First-principles data

Formula	Theory	Initial-state Ni-O bond length for the ligand that is lost [angstrom]	Cumulative Wiberg-Mayer bond order of the leaving ligand to the remaining fragment	Relaxed force constant of the breaking bond [N/m]	q_Bader(leaving ligand) in the reactant [e]	Electronic bond dissociation energy without fragment relaxation [kJ/mol]
gas-phase reaction Ni(CO)3(OH2) → Ni(CO)3 + H2O	PBE0-D3(BJ)	2.260	0.09	28	0.05	40